Computed values

compound, system, method, remark, result
restructured C54 TiSi₂(001) with 7.7 Br nm⁻² adsorbed on the initially bare surface, "reaction HBr(g) → Br(surface) + 1/2 H2(g), 1.57 nm^2 surface supercell", rev-vdW-DF2//r²SCAN+rVV10, "not checked against measurements; a rebuilt layer, which a real surface needn't reach", mean reaction energy between zero coverage and this coverage -1.55 eV
F/c-TaN(100) (cubic phase) with 15.6 F atoms nm⁻² adsorbed on the originally clean surface, "reaction 1/2 F2(g) → F(surface), 0.77 nm^2 surface supercell", rev-vdW-DF2//r²SCAN+rVV10, "not checked against measurements; a rebuilt layer, which a real surface needn't reach; r2SCAN+rVV10's magnetism here may be an artefact; the slab may be too thin; the starting surface has a lower form", mean reaction energy between zero coverage and this coverage -4.33 eV; mean reaction energy between 10.4 nm⁻² and this coverage -4.16 eV
"initially bare W(110), after adsorbing 14.2 Br per nm²", "reaction Br(g) → Br(surface), 0.85 nm² cell", r²SCAN+rVV10, "this method missed its lab check; a rebuilt layer, which a real surface needn't reach", mean reaction energy between zero coverage and this coverage -2.83 eV
clean GaN(101̄0) surface after uptake of 8.1 H atoms/nm², "reaction H(g) → H(surface), 0.99 nm^2 surface supercell", RPBE//r²SCAN+rVV10, not checked against measurements, mean reaction energy between zero coverage and this coverage -3.08 eV
clean GaAs(110) surface after uptake of 3.0 H atoms/nm², "reaction H(g) → H(surface), 1.35 nm^2 surface supercell", HSE06//r²SCAN+rVV10, r2SCAN+rVV10 missed its lab check on metals, mean reaction energy between zero coverage and this coverage -2.36 eV
"monolayer MoS2, after adsorbing 2.9 H per nm²", "reaction H(g) → H(surface), 1.40 nm² cell", RPBE//r²SCAN+rVV10, "not checked against measurements; a rebuilt layer, which a real surface needn't reach", mean reaction energy between zero coverage and this coverage -1.13 eV
"hydroxylated tetragonal SrTiO₃(001) surface with SrO termination in reconstructed form, carrying OH that bridge two Sr and lattice OH, after 5.0 OH per nm² were exchanged for F", "reaction OH(surface) + HF(g) → F(surface) + H2O(g), 1.21 nm^2 surface supercell", (RPA+rSE)@PBEsol//r²SCAN+rVV10, not checked against measurements; rSE may overbind here, mean reaction energy between zero coverage and this coverage -0.68 eV
"diamond(100)-(2×1), with one H on each dimer atom, after replacing 4.0 H per nm² by Cl", "reaction H(surface) + 1/2 Cl2(g) → Cl(surface) + 1/2 H2(g), 1.01 nm^2 surface supercell", r²SCAN+rVV10, this method missed its lab check on metals, mean reaction energy between zero coverage and this coverage -0.35 eV